Crystal	Symmetry	System	Method	Result
tetragonal InPdZr6	I4/mmm, #139	(100) face, 4.4 Å thin film	HSE	calculated band gap 0.00 eV
Ti2NbZn	I4/mmm	(100) surface, 5.9 Å film	HSE	work function 3.92 eV
hexagonal RuO3 (ruthenium trioxide)	P6_322, #182	(11-20) face, 9.4 Å thin film	HSE12	work function 7.31 eV
CuSn3O4	I4mm	-	HSE06+D3(BJ)	largest spin moment on one atom 0.694 μB
orthorhombic Au8Hf2Zn	Immm, #71	-	HSE	density of states within about 0.4 eV of the Fermi level 0.252 states/eV per atom
Sc6IrCo5	Cmmm	-	PBEsol+DMFT	largest lasting moment of a d shell in the paramagnet 0.277 μB; largest instantaneous moment of a d shell 1.442 μB; mass enhancement of the quasiparticles 1.528
CaCu2SiSe4	I222	-	r²SCAN	mean electron effective mass 0.37 m_e
monoclinic Ag2STe2	C2/m, #12	(010) face, 8.5 Å thin film	vdW-DF2	density of states within about 0.2 eV of the Fermi level 0.374 states/eV per atom